Simulation summary

## non-crystalline Y₂Si₂O₇, reaction Y-O + NH3 → Y-NH2 + H-O of one molecule with one Y-O bond, single representative site, r(Y–O) = 2.3 Å, 7 O on the attacked Y, 4 Y on the leaving O, angles to the bond 98°/105°/125°
r2SCAN on r2SCAN+rVV10 geometries results
remark: not checked against measurements; a learned potential made the glass; other bonds change too; the search is unsure in glasses with a metal
relative energy ΔE of the reactant complex (free gas + empty glass = 0): -0.06 eV

## SiCO glass without hydrogen (carbon content 9 at.%, represented by Si₄₂C₁₀O₆₄), reaction Si-O + CH3OH → Si-OCH3 + H-O of one molecule with one Si-O bond, for one representative 1.67 Å Si–O bond, attacked Si coordinated by 3 O and 1 C, leaving O by 2 Si, Si–O–Si angle 131°
r2SCAN+rVV10 results
remark: not checked against measurements; the glass is a bond-switching model; other bonds change too
relative energy ΔE of the reactant complex (free gas + empty glass = 0): -0.59 eV

## amorphous InGaZnO4, reaction Ga-O + NH3 → Ga-NH2 + H-O of one molecule with one Ga-O bond, at one 1.84 Å bond picked as typical, with the attacked Ga bonded to 4 O, and the leaving O to 2 Ga and 1 Zn at angles of 111° and 113° to the bond
rev-vdW-DF2 on r2SCAN+rVV10 geometries results
remark: not checked against measurements; a learned potential made the glass; other bonds change too; the search is unsure in glasses with a metal
relative energy ΔE of the reactant complex (free gas + empty glass = 0): 1.31 eV

## non-crystalline TeO₂, reaction Te-O + H2O → Te-OH + H-O of one molecule with one Te-O bond, for one 2.13 Å Te–O bond chosen for its low-energy transition state, attacked Te coordinated by 4 O, leaving O by 2 Te, Te–O–Te angle 112°
PBE0-D3(BJ) on r2SCAN+rVV10 geometries results
remark: not checked against measurements; a learned potential made the glass; other bonds change too
relative energy ΔE of the reactant complex (free gas + empty glass = 0): -0.60 eV

## hydrogenated amorphous silicon carbide (SiC:H) with 42% H (modelled as Si40C44H60), reaction Si-CH3 + HBr → Si-Br + CH4 of one molecule with one Si-CH3 bond, at one 1.86 Å bond picked as typical, with the attacked Si bonded to 4 C, and the leaving C to 3 H and 1 Si at angles of 107°, 113° and 114° to the bond
rev-vdW-DF2 on r2SCAN+rVV10 geometries results
remark: not checked against measurements; the glass is a bond-switching model
relative energy ΔE of the reactant complex (free gas + empty glass = 0): 0.14 eV

## non-crystalline Nb₂O₅, reaction Nb-O + H2 → Nb-H + H-O of one molecule with one Nb-O bond, scission of a representative 2 Å bond, with 6 O around the attacked niobium and 2 Nb subtending 163° at the leaving oxygen
r2SCAN+rVV10 results
remark: not checked against measurements; a learned potential made the glass; the search is unsure in glasses with a metal
relative energy ΔE of the reactant complex (free gas + empty glass = 0): 0.44 eV

## amorphous organosilicate dielectric (SiCOH) averaging 0.33 methyl groups per silicon atom (simulated as Si₃₀C₁₀O₅₅H₃₀), reaction Si-CH3 + H2S → Si-SH + CH4 of one molecule with one Si-CH3 bond, scission of a representative 1.84 Å bond, with 3 O and 1 C around the attacked silicon and 3 H and 1 Si around the leaving carbon, whose other bonds lie 110°, 111° and 111° from it
PBE0-D3(BJ) on r2SCAN+rVV10 geometries results
remark: not checked against measurements; the glass is a bond-switching model
relative energy ΔE of the reactant complex (free gas + empty glass = 0): -0.38 eV

## a-SiBCN containing 8 at.% H (Si₂₈B₂₄N₅₄C₈H₁₀ cell), reaction B-C + HBr → B-Br + H-C of one molecule with one B-C bond, at one 1.61 Å bond picked for a low transition state and for a low product, with the attacked B bonded to 2 N and 1 C, and the leaving C to 4 B at angles of 109°, 111° and 118° to the bond
r2SCAN on r2SCAN+rVV10 geometries results
remark: not checked against measurements; the glass is a bond-switching model; this glass's gap and easiest reactions may be those of defects
relative energy ΔE of the reactant complex (free gas + empty glass = 0): -0.40 eV

## non-crystalline LaAlO₃, reaction Al-O + NH3 → Al-NH2 + H-O of one molecule with one Al-O bond, for cleavage of one typical Al–O bond of length 1.79 Å, Al center bound to 4 O, departing O bound to 2 Al and 1 La, angles at O of 93° and 126° to the bond
r2SCAN+rVV10 results
remark: not checked against measurements; a learned potential made the glass; other bonds change too; the search is unsure in glasses with a metal; includes a lasting rearrangement of the glass
relative energy ΔE of the reactant complex (free gas + empty glass = 0): 0.98 eV

## a-Si:H with 10 at.% H (H₁₂Si₁₀₈ model), reaction Si-Si + H2S → Si-SH + H-Si of one molecule with one Si-Si bond, one 2.29 Å bond taken as representative, with the attacked Si bonded to 1 H and 3 Si and the leaving Si bonded to 4 Si at angles of 103°, 113° and 123° to the bond
rev-vdW-DF2 on r2SCAN+rVV10 geometries results
remark: not checked against measurements; a learned potential made the glass; some cells of the glass have a lower form
relative energy ΔE of the reactant complex (free gas + empty glass = 0): 0.31 eV

## non-crystalline MgSiO₃, reaction Mg-O + NH3 → Mg-NH2 + H-O of one molecule with one Mg-O bond, single typical site, bond length 2.09 Å, first shell of target Mg: 5 O, of leaving O: 1 Si and 3 Mg, angles to the bond at O: 91°, 95°, 104°
rev-vdW-DF2 on r2SCAN+rVV10 geometries results
remark: not checked against measurements; a learned potential made the glass; other bonds change too; the search is unsure in glasses with a metal
relative energy ΔE of the reactant complex (free gas + empty glass = 0): 1.94 eV

## amorphous Al2SiO5, reaction Si-O + H2 → Si-H + H-O of one molecule with one Si-O bond, at one 1.61 Å bond picked for a low product, with the attacked Si bonded to 4 O, and the leaving O to 1 Si and 1 Al at an angle of 113° to the bond
r2SCAN on r2SCAN+rVV10 geometries results
remark: not checked against measurements; a learned potential made the glass; other bonds change too; the search is unsure in glasses with a metal
relative energy ΔE of the reactant complex (free gas + empty glass = 0): -0.07 eV

## non-crystalline TiSi₂O₆, reaction Si-O + NH3 → Si-NH2 + H-O of one molecule with one Si-O bond, scission of a representative 1.63 Å bond, with 4 O around the attacked silicon and 2 Si subtending 126° at the leaving oxygen
rev-vdW-DF2 on r2SCAN+rVV10 geometries results
remark: not checked against measurements; a learned potential made the glass; other bonds change too; the search is unsure in glasses with a metal; counted from a lower form of the glass
relative energy ΔE of the reactant complex (free gas + empty glass = 0): -0.55 eV

## Si₃₀B₈O₇₂ glass (a borosilicate with cation ratio B:Si = 4:15), reaction Si-O + H2 → Si-H + H-O of one molecule with one Si-O bond, scission of a representative 1.63 Å bond, with 4 O around the attacked silicon and 2 Si subtending 124° at the leaving oxygen
r2SCAN+rVV10 results
remark: not checked against measurements; the glass is a bond-switching model
relative energy ΔE of the reactant complex (free gas + empty glass = 0): -0.11 eV

## non-crystalline Si₂N₂O, reaction Si-O + CH3OH → Si-OCH3 + H-O of one molecule with one Si-O bond, attack at the Si of one SiO3N1 unit, 1.63 Å bond picked for low saddle-point energy, leaving O shared by 2 Si with a bridging angle of 122°
rev-vdW-DF2 on r2SCAN+rVV10 geometries results
remark: not checked against measurements; a learned potential made the glass
relative energy ΔE of the reactant complex (free gas + empty glass = 0): -0.51 eV

## non-crystalline ZnSnO₃, reaction Zn-O + H2O → Zn-OH + H-O of one molecule with one Zn-O bond, single site picked for low TS energy, d(Zn–O) = 2 Å, attacked Zn coordination 4 O, leaving O coordination 2 Zn + 1 Sn, angles to the bond at that O = 97°, 125°
r2SCAN on r2SCAN+rVV10 geometries results
remark: not checked against measurements; a learned potential made the glass; other bonds change too; the search is unsure in glasses with a metal; includes a lasting rearrangement of the glass
relative energy ΔE of the reactant complex (free gas + empty glass = 0): -0.09 eV

## amorphous SiO₂ (OH/Si = 1/6, modeled as Si₃₆O₇₅H₆), reaction Si-O + CH3OH → Si-OCH3 + H-O of one molecule with one Si-O bond, scission of a representative 1.61 Å bond, with 4 O around the attacked silicon and 2 Si subtending 156° at the leaving oxygen
r2SCAN+rVV10 results
remark: not checked against measurements; the glass is a bond-switching model
relative energy ΔE of the reactant complex (free gas + empty glass = 0): -0.53 eV

## amorphous Si₄₀O₇₀ cell representing SiOₓ at x = 1.75, reaction Si-O + HCl → Si-Cl + H-O of one molecule with one Si-O bond, at one Si–O bond (1.65 Å) chosen for its low-lying transition state, where the attacked Si has 3 O and 1 Si neighbors and the leaving O has 2 Si neighbors and a bond angle of 146°
r2SCAN on r2SCAN+rVV10 geometries results
remark: not checked against measurements; the glass is a bond-switching model
relative energy ΔE of the reactant complex (free gas + empty glass = 0): -0.22 eV

## amorphous SiO₂ (low density), reaction Si-O + H2 → Si-H + H-O of one molecule with one Si-O bond, scission of a representative 1.61 Å bond, with 4 O around the attacked silicon and 2 Si subtending 125° at the leaving oxygen
r2SCAN on r2SCAN+rVV10 geometries results
remark: not checked against measurements; the glass is a bond-switching model
relative energy ΔE of the reactant complex (free gas + empty glass = 0): 0.04 eV

## PSG with a 1:8 P:Si atomic ratio (modeled as Si₃₂P₄O₇₄), reaction P=O + HCl → P(Cl)-OH of one molecule with one P=O bond, representative site with d(P=O) = 1.45 Å, nearest-neighbour O at 1.45, 1.57, 1.58 and 1.58 Å from the attacked P, =O atom bound to 1 P
rev-vdW-DF2 on r2SCAN+rVV10 geometries results
remark: not checked against measurements; the glass is a bond-switching model
relative energy ΔE of the reactant complex (free gas + empty glass = 0): -0.13 eV